First-principles data

Compound, Symmetry, System, Theory, Magnetic moment of Ca (at the transition state) [μB], Relaxation volume (at the transition state) [Å³], Shortest Ca-Ni distance (at the transition state) [Å], Shortest Ca-Al distance (at the transition state) [Å]
Ni2Al3, P-3m1, "Ca migration by the vacancy mechanism, on Ni's site, paired with a vacancy of Ni", r²SCAN, 0, 16.7, 2.49, 2.96